Computed values

1. tetragonal Ca2PtPd3Si4 (space group P-4m2, no. 115), neutral calcium antisite on the palladium site (4-fold site), supercell size: 40 atoms: SCAN+rVV10 density of states within about 0.4 eV of the Fermi level 0.401 states/eV per atom
2. rhombohedral Sr3La3ScSe8 (space group R-3m, no. 166), neutral selenium vacancy defect (5-fold site), supercell size: 30 atoms: r2SCAN+SOC density of states within about 0.4 eV of the Fermi level 0.456 states/eV per atom
3. trigonal Mg3Y3PdGa2 (space group P31m, no. 157), neutral yttrium vacancy defect, supercell size: 27 atoms: rMS-RPBEl density of states within about 0.4 eV of the Fermi level 0.753 states/eV per atom
4. tetragonal La2Rh3ZnSi4 (space group P-4m2, no. 115), gold dopant on a rhodium site (5-fold site), substituted fraction x = 1/12: r2SCAN+rVV10 density of states within about 0.4 eV of the Fermi level 0.528 states/eV per atom
5. tetragonal HfTa2Si2 (space group P4/mbm, no. 127): TM density of states within about 0.4 eV of the Fermi level 0.285 states/eV per atom
6. ZrTiSe3Te (space group Pm), Sb substituting for Te (next to 2 Ti and 1 Zr), 1 in 4: DFT (LDA) density of states within about 0.4 eV of the Fermi level 0.416 states/eV per atom
7. tetragonal Ti2NiAl (space group P4/mmm, no. 123): DFT-PBEsol density of states within about 0.4 eV of the Fermi level 1.066 states/eV per atom
8. Ti6ZnSn (space group Pm-3), neutral Zn vacancy, 32-atom cell: DFT-r2SCAN density of states within about 0.4 eV of the Fermi level 1.328 states/eV per atom
9. trigonal Ta2Nb3C2N3 (space group P3m1, no. 156): mBEEF density of states within about 0.4 eV of the Fermi level 0.432 states/eV per atom
10. monoclinic Sc4GeCBi (space group P21/m, no. 11), gold dopant on a bismuth site, substituted fraction x = 1/4: r2SCAN+SOC density of states within about 0.4 eV of the Fermi level 0.381 states/eV per atom
11. tetragonal Be12Mo (space group I4/mmm, no. 139), neutral beryllium antisite on the molybdenum site, supercell size: 52 atoms: DFT-PBEsol density of states within about 0.4 eV of the Fermi level 0.159 states/eV per atom
12. CsCl-type RuSi: rMS-RPBEl density of states within about 0.4 eV of the Fermi level 0.132 states/eV per atom